{"formula": "Ni3Si", "sg": "Pm-3m", "case": "+1.2% biaxial strain in the (111) plane", "xc": "PBEsol", "remark": "doubtful", "mean density of states in a window of roughly ±0.2 eV centred on EF [states/eV per atom]": 0.457}